- La2IrRhP2O2 in No. 115, indium-for-rhodium substitution, 1 in 4: r2SCAN+rVV10 (remark: doubtful: it includes the strain energy of another functional's geometry) substitutional energy 3.16 eV
- Bi2Te3-type In2Te3 in R-3m, Hg substituting for In, 1 in 14: rVV10 substitutional energy 0.80 eV
- L12 Pt3In in Pm-3m, Y substituting for In, 1 in 8: optB88-vdW (remark: doubtful: it includes the strain energy of another functional's geometry) substitutional energy -3.10 eV
- MoWS2Te2 in No. 187, niobium-for-molybdenum substitution, 1 in 4: r2SCAN (remark: doubtful: it includes the strain energy of another functional's geometry) substitutional energy -0.34 eV
- Nb2CN in No. 36, sulfur-for-nitrogen substitution, 1 in 8: r2SCAN-L (remark: doubtful: it includes the strain energy of another functional's geometry) substitutional energy 0.95 eV
- NiAu3 in No. 12, palladium-for-nickel substitution, 1 in 8: optB88-vdW (remark: doubtful: it includes the strain energy of another functional's geometry) substitutional energy -0.55 eV
- Pd2Ge in No. 139, gallium-for-germanium substitution, 1 in 8: MACE-MPA-0 (machine-learned potential) (remark: doubtful) substitutional energy -0.34 eV
- Zr3Fe2Si3 in No. 63, germanium-for-silicon substitution (next to 2 Fe and 7 Zr), 1 in 18: PET-MAD-S 1.6 (machine-learned potential) substitutional energy 0.16 eV
- W3Ni2N in No. 213, oxygen-for-nitrogen substitution, 1 in 4: r2SCAN+rVV10 substitutional energy -0.34 eV
- Hf2Cr3Al in R-3m, Zn substituting for Al, 1 in 4: PBEsol substitutional energy 0.60 eV
- InAs (indium monoarsenide), strontium-for-indium substitution, 1 in 16: PBEsol substitutional energy 0.13 eV
- Pb3SnSe2Te2 in No. 1, arsenic-for-tellurium substitution (next to 4 Pb and 2 Sn), 1 in 8: PBEsol substitutional energy 0.91 eV